With a mean-field microkinetic model on r2SCAN+rVV10//rev-vdW-DF2 (worse than guessing on published processes), we obtain for thermal ALD of MoSi2 on Mo/Si-terminated tetragonal MoSi2(110) from Mo(N(CH3)2)4, then SiHCl3, then H2 (doses: 10 Pa for 2 s then 100 Pa for 10 s then 100 Pa for 10 s, with 5 s purges) (remark: this model missed its lab check; growth from the precursor alone may be false; the model has no sink for the precursor's carbon, so any that stays limits growth; some by-products' volatility is assumed; self-limited growth, with solid SiC favoured; the precursor alone deposits more if its residues can form a compound; growth that counts as self-limited may still rise with the dose) a net growth per cycle (GPC) of Mo at 300 °C of 1.6 atoms/nm² and a net growth per cycle (GPC) of Si at 300 °C of 3.3 atoms/nm².